Calculated properties

When rhombohedral BiFe(BO$_3$)$_2$ [R$\bar{3}$] is calculated with r2SCAN+U, the maximum local moment m$_{max}$ is 4.07 μB, the saturation magnetization is 0.00 T and the FM stabilisation energy against the most favourable competing order is -9 meV per magnetic atom.

When cubic ZrNi$_4$Sn [F$\bar{4}$3m] is calculated with r2SCAN, the maximum local moment m$_{max}$ is 0.21 μB, the saturation magnetization is 0.09 T, the Fermi-level spin polarization magnitude is 24 % and the FM stabilisation energy against the most favourable competing order is 5 meV per magnetic atom.

When orthorhombic TiMn$_6$Al$_5$ [Immm] is calculated with r2SCAN, the maximum local moment m$_{max}$ is 3.38 μB, the saturation magnetization is 1.25 T, the Fermi-level spin polarization magnitude is 31 % and the FM stabilisation energy against the most favourable competing order is 39 meV per magnetic atom.

When cubic Pa$_3$Sb$_4$ [I$\bar{4}$3d] is calculated with r2SCAN+rVV10, the maximum local moment m$_{max}$ is 0.85 μB, the saturation magnetization is 0.18 T, the Fermi-level spin polarization magnitude is 97 % and the FM stabilisation energy against the most favourable competing order is 6 meV per magnetic atom.

When Sr2LuIrO6 [P21/c] is calculated with r2SCAN, the maximum local moment m$_{max}$ is 0.85 μB, the saturation magnetization is 0.17 T, the Fermi-level spin polarization magnitude is 100 % and the FM stabilisation energy against the most favourable competing order is 18 meV per magnetic atom.

We ran r2SCAN+U on triclinic Nd$_4$NiMn$_3$O$_{12}$ [P$\bar{1}$] (remark: 4f moments left out) and found that its maximum local moment m$_{max}$ is 3.36 μB, its saturation magnetization is 0.65 T and its FM stabilisation energy against the most favourable competing order is 16 meV per magnetic atom.

We ran r2SCAN on triclinic Lu$_8$CrGe$_3$O$_{20}$ [P1] (remark: the magnetic order is undecided) and found that its maximum local moment m$_{max}$ is 1.48 μB, its saturation magnetization is 0.05 T and its FM stabilisation energy against the most favourable competing order is 0.0 meV per magnetic atom.

When monoclinic In$_{12}$IrV$_3$O$_{28}$ [Cm] is calculated with r2SCAN, the maximum local moment m$_{max}$ is 0.72 μB, the saturation magnetization is 0.00 T and the FM stabilisation energy against the most favourable competing order is -6 meV per magnetic atom.

When tetragonal Sc$_5$ZrCo$_4$ [P4/mmm] is calculated with r2SCAN, the maximum local moment m$_{max}$ is 1.23 μB, the saturation magnetization is 0.00 T, the Fermi-level spin polarization magnitude is 0.00 % and the FM stabilisation energy against the most favourable competing order is -5 meV per magnetic atom.

When rhombohedral Ge$_7$WF$_{32}$ [R3m] is calculated with optB86b-vdW (remark: the magnetic order is undecided), the maximum local moment m$_{max}$ is 0.77 μB, the saturation magnetization is 0.04 T and the FM stabilisation energy against the most favourable competing order is 3 meV per magnetic atom.

We ran r2SCAN on VBe8Sn7As16 [I-4] and found that its maximum local moment m$_{max}$ is 1.31 μB and its saturation magnetization is 0.00 T.

When NbNiB3 [Cmcm] is calculated with r2SCAN (remark: the magnetic order is undecided), the maximum local moment m$_{max}$ is 0.16 μB, the saturation magnetization is 0.05 T and the FM stabilisation energy against the most favourable competing order is 3 meV per magnetic atom.

When Sr4Mo3O10 [I4/mmm] is calculated with r2SCAN, the maximum local moment m$_{max}$ is 0.81 μB, the saturation magnetization is 0.00 T and the Fermi-level spin polarization magnitude is 0.00 %.

We ran r2SCAN+U on tetragonal Fe$_2$Ge$_3$O$_8$ [P4$_3$2$_1$2] and found that its maximum local moment m$_{max}$ is 3.32 μB, its saturation magnetization is 0.00 T and its FM stabilisation energy against the most favourable competing order is -15 meV per magnetic atom.

We ran r2SCAN on orthorhombic ScMnSi [Pnma] and found that its maximum local moment m$_{max}$ is 3.36 μB, its saturation magnetization is 0.00 T and its Fermi-level spin polarization magnitude is 0.00 %.

When Ti16MnC8As7 [No. 187] is calculated with PBEsol, the maximum local moment m$_{max}$ is 3.28 μB, the saturation magnetization is 0.00 T, the Fermi-level spin polarization magnitude is 0.00 % and the FM stabilisation energy against the most favourable competing order is -48 meV per magnetic atom.